r2SCAN meta-GGA gives an O atom (neighbours Ga at 1.89 Å (which has 4 O), Zn at 2.05 Å (3 O), In at 2.18 Å (6 O), Zn at 2.23 Å (4 O); 3.64 Å from the defect) at an O vacancy holding one H (charge +1; as H on metal; the missing O was bonded to 2 Ga and 1 Zn; nearest metals Ga at 1.8 Å, Zn at 2.0 Å, Ga at 2.8 Å, Zn at 3.2 Å and In at 3.3 Å) in amorphous InGaZnO4 (remark: such values missed their lab check; a learned potential made the glass) a NQCC C_Q for ¹⁷O of 2.33 MHz and a ηQ of 0.86.